Calculated properties

With GGA-PBEsol, we obtain for Co₃Si (space group Pm3̄m) a net magnetic moment of 0.27 μB per atom.